DFT results

We ran PBEsol0 on rhombohedral B7P2As3Sb2 (#160) and found that its calculated E_gap is 1.57 eV.